- LiIn2S3I (Cm), on the lattice of LiIn2Se3I: HSE06 calculated energy band gap 2.29 eV
- monoclinic Ti₆C₃S₂ (C2/m), -2% biaxial strain parallel to (100): HSEsol calculated energy band gap 0.00 eV
- triclinic CH₈N₄O₄S (P1̄), P = 0.5 GPa: r2SCAN+rVV10 calculated energy band gap 5.83 eV
- tetragonal TiNb₂WCo₂ (I4mm), +1.5% biaxial strain parallel to (001): HSE06 calculated energy band gap 0.00 eV